First-principles data

When the (100) surface of TiRu7O16 (Immm) is calculated with r2SCAN, the work function Φ is 5.77 eV.
When B20 RuGe (P2_13) is calculated with r2SCAN, the volume is 14.3 Å3/atom.
When a (110)-oriented Ta2WSb surface (P4_2/mmc) is calculated with r2SCAN+rVV10, the work function Φ is 4.17 eV.
We ran r2SCAN+rVV10 on HgTe9 (C2) and found that its volume is 33.6 Å3/atom.
We ran r2SCAN+rVV10 on Cu2ZnBeTe4 (I-42m) and found that its volume is 24.7 Å3/atom.
In experiments on CdS (P63mc), the thermal conductivity is 15.9 W/(m K) (287 K). When zinc blende CdS (F-43m) (temperature: 300) is calculated with Boltzmann equation in r2SCAN, the orientationally averaged κ_lat at room temperature from r2SCAN is 15.2 W/m-K, the minimum over directions of the lattice thermal conductivity κ_l at room temperature from r2SCAN Boltzmann transport is 15.16 W/m-K, the ratio of κ_L in the most conductive direction to that in the least conductive at room temperature (Boltzmann transport, r²SCAN) is 1.00, the r2SCAN BTE mode-averaged phonon linewidth normalized by frequency at room temperature is 0.80 % and the proportion of κ_L due to wave-like phonon tunnelling at room temperature (Boltzmann equation, r2SCAN) is 0.69 %.
When AuSbS2 (C2/c) (temperature: 300) is calculated with Boltzmann equation in PET-MAD, on a structure that the potential relaxed and DFT didn't, the mean LTC at room temperature (phonon Boltzmann equation, machine-learned force field) is 0.46 W/m-K, the largest principal value of the lattice thermal conductivity tensor at room temperature (machine learning interatomic potential, phonon BTE) is 0.71 W/m-K, the smallest eigenvalue of κ_lat (ML potential, phonon BTE, T = 300 K) is 0.33 W/m-K, the lattice thermal conductivity anisotropy ratio κ_max/κ_min at room temperature (BTE, machine-learned potential) is 2.13, the isotopically pure mean κ_L at room temperature (MLIP, BTE) is 0.46 W/m-K and the avg. phonon linewidth/frequency (300 K, BTE, ML potential) is 3.40 %.
We ran r2SCAN on La3NiO (Pnma) and found that its volume is 23.5 Å3/atom.